rev-vdW-DF2 gives TiNbVSi6 (space group P2) a formation energy of -0.48 eV per atom.
PET-OMAD-S (machine-learned potential) predicts that Lu2In3Sn3 (space group Pmm2) has a formation energy of -0.41 eV per atom.
r2SCAN+D3(BJ) gives NbCl2I2 (space group Immm) a formation energy of -1.25 eV per atom.
DFT-LDA predicts that TiTaWCo9 (space group P3m1) (remark: doubtful: it includes the strain energy of another functional's geometry) has a formation energy of -0.30 eV per atom.
GGA-PBE gives ordered Mg5Al1.5In0.5 (space group Cm) a formation energy of -0.01 eV per atom.
r²SCAN gives InS (space group I4/mcm) a formation energy of -0.58 eV per atom. Experimentally, InS (Pnnm) has a formation enthalpy of -33.6 kcal/mol, or -0.729 eV/atom (298 K, combustion calorimetry).
SevenNet-l3i5 (machine-learned potential) gives CoRu2 (space group P63/mmc) a formation energy of -0.06 eV per atom.
PET-OMAD-S (machine-learned potential) predicts that boron carbide (B13C2) has a formation energy of -0.07 eV per atom.